Compound	Symmetry	System	Method	Remark	Result
monoclinic hafnium dioxide	P2<sub>1</sub>/c	Sr-W pair (SrHf–WHf), charge -1, spin 1/2, about C1 symmetry, nucleus: O with 1 W at 1.95 Å and 2 Hf at 2.14 to 2.16 Å, 1.95 Å from the atom with the most spin	HSE	-	isotropic hyperfine interaction with the oxygen-17 nucleus 2.60 MHz; anisotropic part b of the ¹⁷O hyperfine interaction (A∥ = a<sub>iso</sub> + 2b) -5.59 MHz; C<sub>Q</sub>(¹⁷O) -2.96 MHz; quadrupolar asymmetry parameter η<sub>Q</sub> 0.80; Voronoi spin population of the atom 0.037 electrons; p contribution to the site's PAW-sphere spin magnetisation 0.009 electrons
α-cristobalite SiO2(101) with 4.9 F per nm²	-	ligand transfer F* + AlF(CH3)2 → CH3* + AlF2(CH3), which hands CH3 to a top Si atom (originally bonded to 3 O and 1 F), 1.63 nm² cell	transition-state theory on RPBE//r2SCAN+rVV10	r2SCAN+rVV10 missed its lab check on barriers; a higher saddle may lie on the way	log10 of the reaction rate per free site (s⁻¹) from the gas at 1 Torr and 150 °C -13.8; log10 of the reaction rate per free site (s⁻¹) from the gas at 1 Torr and 250 °C -11.2; log10 of the reaction rate per free site (s⁻¹) from the gas at 1 Torr and 350 °C -9.5